{"compound": "InGaZnO4 in the amorphous phase", "system": "Ga atom (neighbours O at 1.79, 1.83 and 1.88 Å; nearest metal Zn at 2.91 Å; 1.81 Å from the defect) at an O vacancy (charge +1; the missing O was bonded to 1 In, 1 Ga and 1 Zn; nearest metals Ga at 1.8 Å, In at 2.1 Å, Zn at 2.7 Å, Zn at 3.0 Å and Ga at 3.4 Å)", "method": "HSE06 on r2SCAN geometries", "remark": "not checked against measurements; a learned potential made the glass; this method's Ga and In couplings were 30 to 70% too small in two measured radicals; the isotropic part lacks core polarization; this form is never the stable one in HSE06", "Fermi contact term of the ⁶⁹Ga nucleus [MHz]": 791, "principal ⁶⁹Ga hyperfine coupling constant of smallest magnitude [MHz]": 745, "intermediate-magnitude principal value of the ⁶⁹Ga hyperfine tensor [MHz]": 750, "gallium-69 principal hyperfine parameter A of largest magnitude [MHz]": 877}
{"compound": "Ga2O3 in the amorphous phase", "system": "Ga atom (neighbours O at 1.88, 1.89, 1.94, 1.95 and 1.99 Å; nearest metal Ga at 2.90 Å; 2.34 Å from the defect) at interstitial H (charge 0; as H on metal; nearest metals Ga at 1.8 Å, Ga at 2.3 Å, Ga at 2.7 Å, Ga at 3.0 Å and Ga at 3.0 Å)", "method": "LAK on r2SCAN geometries", "remark": "a learned potential made the glass; the isotropic part lacks core polarization; this form is never the stable one in HSE06", "Fermi contact term of the ⁶⁹Ga nucleus [MHz]": -34.9, "principal ⁶⁹Ga hyperfine coupling constant of smallest magnitude [MHz]": -29.4, "intermediate-magnitude principal value of the ⁶⁹Ga hyperfine tensor [MHz]": -37.4, "gallium-69 principal hyperfine parameter A of largest magnitude [MHz]": -38.0}
{"compound": "amorphous Ga-Zn-O with Ga:Zn = 5:1", "system": "Ga atom (neighbours O at 1.78, 1.80 and 1.83 Å; nearest metal Ga at 2.77 Å; 1.9 Å from the defect) with the most spin in its sphere at an O vacancy (charge +1; the missing O was bonded to 2 Ga and 1 Zn; nearest metals Ga at 1.9 Å, Ga at 1.9 Å, Zn at 2.6 Å, Ga at 3.1 Å and Ga at 3.3 Å)", "method": "r2SCAN meta-GGA", "remark": "not checked against measurements; a learned potential made the glass; this method's Ga and In couplings were 30 to 70% too small in two measured radicals; the isotropic part lacks core polarization; this form is never the stable one in HSE06", "Fermi contact term of the ⁶⁹Ga nucleus [MHz]": 672, "principal ⁶⁹Ga hyperfine coupling constant of smallest magnitude [MHz]": 610, "intermediate-magnitude principal value of the ⁶⁹Ga hyperfine tensor [MHz]": 612, "gallium-69 principal hyperfine parameter A of largest magnitude [MHz]": 793}